Formula & Space group & Case & Theory & Result \\
\hline
theta-Al$_2$O$_3$ & - & (100) face, film thickness 11.6 Å & HSE06@PBE & ionisation energy 8.31 eV \\
BaGa$_2$H$_2$ & P$\bar{3}$m1, No. 164 & - & DFT-PBEsol & average DOS within approximately ±0.4 eV of the Fermi level 0.069 states/eV per atom \\